[PBE] TiWN2 [P3m1] (remark: doubtful: it includes the strain energy of another functional's geometry): E_form = -0.9 eV per atom
[PBEsol] TlInNP [R3m]: E_form = 0.4 eV per atom